According to r2SCAN ΔSCF on r2SCAN+rVV10 geometries, a surface Al atom (bonded to 8 Al, and to C of the adsorbate; level with the adsorbate-free surface's top heavy atom; one of 2 alike) beside the adsorbed product of the step Co(C5H5)(CO)* → Co(C5H5)* + CO* (earlier: CoCp(CO)2 dissociates at its bond to CO) on bare Al(111) (coverage 0.91 per nm²) (remark: its lab check passed, but had no case like this; the product may have lower forms) has an Al 2p3/2 core-level binding energy relative to E$_F$ (calibrated against one experimental peak) of 72.53 eV, an Al 2p3/2 CLS relative to the substrate component of -0.12 eV, an initial-state component of the Al 2p3/2 binding energy shift with respect to the substrate line of -0.12 eV and a final-state relaxation term in BE(Al 2p3/2) − BE(substrate Al 2p3/2) of 0.00 eV.

According to HSE06 ΔSCF on r2SCAN+rVV10 geometries, a surface Al atom (bonded to 3 O, and to C of the adsorbate; 0.4 Å above the adsorbate-free surface's top heavy atom) beside intact adsorbed AlMeCl2 on bare, unpassivated (0001) surface of the α polymorph of Al$_2$O$_3$ (areal coverage of 0.73 per square nanometer) (remark: its lab check passed, but had no case like this; its calibration, in a metal, may not carry over) has an Al 2p3/2 binding energy (referenced to the vacuum level of the adsorbate-free surface, calibrated to one measured line) of 78.99 eV.

According to RPBE ΔSCF on r2SCAN+rVV10 geometries, an Al atom (bonded to 9 Pt of the surface) of the adsorbed product of the step AlMe2* → AlMe* + Me* (earlier: AlMe3 monomer dissociates at its bond to Me) on bare Pt(111) (coverage 0.94 per nm²) (remark: its lab check passed, but had no case like this; one Me had left the Al atom beforehand, which the equation doesn't show; the program warned about the relaxation's electronic state; its calibration, in a metal, may not carry over; the product may have lower forms) has an Al 2p3/2 core-level binding energy relative to E$_F$ (calibrated against one experimental peak) of 72.80 eV.

According to r2SCAN ΔSCF on r2SCAN+rVV10 geometries, an Al atom (in CH4AlO; bonded to O and C, and to 2 O of the surface) of the adsorbed product of the step O-AlMe2* + H2O → O-AlMe(OH)* + CH4 (earlier: AlMe3 monomer binds at O-H and loses Me as CH4) on hydroxylated hexagonal La$_2$O$_3$(0001) surface at a coverage of 10.0 OH nm⁻² (areal coverage of 0.83 per square nanometer) (remark: its lab check passed, but had no case like this; one of several forms of this termination; the surface is metastable, as it has a lower form; its calibration, in a metal, may not carry over; the product may have lower forms; a little less sure, as it converged slowly) has an Al 2p3/2 binding energy (referenced to the vacuum level of the adsorbate-free surface, calibrated to one measured line) of 77.00 eV.

According to HSE06 ΔSCF on r2SCAN+rVV10 geometries, an Al atom (bonded to 3 C, and to O of the surface) of intact adsorbed AlMe3 on clean (101)-oriented anatase-type TiO$_2$ surface (areal coverage of 0.86 per square nanometer) (remark: its lab check passed, but had no case like this; its calibration, in a metal, may not carry over) has an Al 2p3/2 binding energy (referenced to the vacuum level of the adsorbate-free surface, calibrated to one measured line) of 77.75 eV.

According to HSE06 ΔSCF on r2SCAN+rVV10 geometries, a surface Al atom (bonded to 3 N and F; 1.8 Å below the adsorbate-free surface's top heavy atom) beside intact adsorbed HNMe2 on AlN(0001), with three F for every four top Al atoms (coverage 1.00 per nm²) (remark: its lab check passed, but had no case like this; the slab has an unscreened polarization field; the slab's own field lowers the top's lines by roughly 0.55 eV against the substrate's; its calibration, in a metal, may not carry over; a bond of the surface opens) has an Al 2p3/2 binding energy (referenced to the vacuum level of the adsorbate-free surface, calibrated to one measured line) of 80.91 eV.

According to RPBE ΔSCF on r2SCAN+rVV10 geometries, an Al atom (bonded to 4 Cl) of intact adsorbed Al2Cl6 on clean Cu(111) surface (areal coverage of 1.14 per square nanometer) (remark: its lab check passed, but had no case like this; partly dissociated, with a bond stretched by over 18%; its calibration, in a metal, may not carry over; at best metastable, as a reacted form is lower) has an Al 2p3/2 core-level binding energy relative to E$_F$ (calibrated against one experimental peak) of 75.19 eV.

According to RPBE ΔSCF on r2SCAN+rVV10 geometries, an Al atom (bonded to 3 H and N, and to 3 Mo of the surface) of intact adsorbed AlH3(NMe3) on bare Mo(110) (coverage 0.89 per nm²) (remark: its lab check passed, but had no case like this; its calibration, in a metal, may not carry over; at best metastable, as a reacted form is lower) has an Al 2p3/2 core-level binding energy relative to E$_F$ (calibrated against one experimental peak) of 73.25 eV.

At the r2SCAN ΔSCF on r2SCAN+rVV10 geometries level, a surface Al atom (bonded to 6 Ru and 4 Al, and to Mg of the adsorbate; 0.1 Å below the adsorbate-free surface's top heavy atom; one of 2 alike) beside intact adsorbed MgCp2 on bare RuAl(110) (coverage 1.00 per nm²) (remark: its lab check passed, but had no case like this; partly dissociated, with a bond stretched by over 18%; its calibration, in a metal, may not carry over; at best metastable, as a reacted form is lower) shows an Al 2p3/2 core-level binding energy relative to E$_F$ (calibrated against one experimental peak) of 71.84 eV.

At the r2SCAN ΔSCF on r2SCAN+rVV10 geometries level, an Al atom (bonded to O and 2 C, and to As of the surface) of intact adsorbed AlMe2(OiPr) on bare GaAs(110) (coverage 0.74 per nm²) (remark: its lab check passed, but had no case like this; its calibration, in a metal, may not carry over) shows an Al 2p3/2 binding energy (referenced to the vacuum level of the adsorbate-free surface, calibrated to one measured line) of 78.08 eV.

At the r2SCAN ΔSCF on r2SCAN+rVV10 geometries level, an Al atom (in C4H10Al; bonded to 2 C, and to 2 O of the surface) of the adsorbed product of the step O-H* + AlEt3 → O-AlEt2* + C2H6 on amorphous Ta$_2$O$_5$ with 4.7 OH groups/nm² (areal coverage of 0.79 per square nanometer) (remark: its lab check passed, but had no case like this; one small patch, and a learned potential made the glass; the surface is metastable, as it has a lower form; its calibration, in a metal, may not carry over; the product may have lower forms) shows an Al 2p3/2 binding energy (referenced to the vacuum level of the adsorbate-free surface, calibrated to one measured line) of 77.03 eV.

At the HSE06 ΔSCF on r2SCAN+rVV10 geometries level, an Al atom (in AlCl2; bonded to 2 Cl, and to 2 O of the surface) of reacted AlCl3 (split into AlCl2 (on O and Zn) and Cl (on Zn)) on (0001) face of wurtzite-structure ZnO after hydroxylation, carrying 5.6 OH bridges per nm² (areal coverage of 0.92 per square nanometer) (remark: its lab check passed, but had no case like this; the slab has an unscreened polarization field; the slab's own field lowers the top's lines by roughly 0.2 eV against the substrate's; its calibration, in a metal, may not carry over; other products may be lower) shows an Al 2p3/2 binding energy (referenced to the vacuum level of the adsorbate-free surface, calibrated to one measured line) of 77.85 eV.